DFT results

We ran HSE06 (partly with r2SCAN force constants) + T-matrix and Boltzmann transport on As on Ga's site in β-Ga2O3 [C2/m] (octahedral Ga site, neutral, 1e20 defects/cm³) (remark: the same calculation in r2SCAN missed its lab check) and found that its mean phonon scattering rate at 1.5 THz due solely to defect-induced IFC changes is 0.82 ns⁻¹, its mean phonon scattering rate at 2 THz due solely to defect-induced IFC changes is 4.0 ns⁻¹, its mean phonon scattering rate at 3 THz due solely to defect-induced IFC changes is 36 ns⁻¹, its mean phonon scattering rate at 4 THz due solely to defect-induced IFC changes is 60 ns⁻¹ and its mean phonon scattering rate at 6 THz due solely to defect-induced IFC changes is 57 ns⁻¹. We ran r2SCAN-D4//ωB97X-D3(BJ) on the reactant complex of the gas-phase abstraction Ti(N(CH3)2)3Cp + H → Ti(CH3NCH2)(N(CH3)2)2Cp + H2 (S = 1/2) (remark: not checked against measurements) and found that its relative enthalpy at 298 K (vs. separated reactants) is -1.6 kJ/mol. When the reaction Al-O + HCl → Al-Cl + H-O of one molecule with one Al-O bond in amorphous Al2O3 (at one 1.76 Å bond picked for a low product, with the attacked Al bonded to 4 O, and the leaving O to 3 Al at angles of 97° and 128° to the bond) is calculated with PBE0-D3(BJ) on r2SCAN+rVV10 geometries (remark: the same calculation in r2SCAN+rVV10 missed its lab check on reaction energies; a learned potential made the glass; other bonds change too; the search is unsure in glasses with a metal; the molecule splits at another bond first; the attacked bond doesn't fully break), the ΔE_rxn (vs. free molecule + empty glass, negative = favourable) is -0.59 eV. We ran DFT (r2SCAN) on a Zn atom (bonded to 4 O; 3.84 Å from the defect) at an O vacancy (charge 0; the missing O was bonded to 1 In and 2 Ga; nearest metals In at 1.6 Å, Ga at 1.6 Å, Ga at 2.5 Å, Ga at 3.3 Å and Ga at 3.6 Å) in reduced-density amorphous InGaZnO₄ (ρ = 4.75 g cm⁻³) (remark: such values missed their lab check; a learned potential made the glass; includes a lasting rearrangement of the glass) and found that its C_Q(⁶⁷Zn) is 31.8 MHz and its EFG tensor asymmetry is 0.17.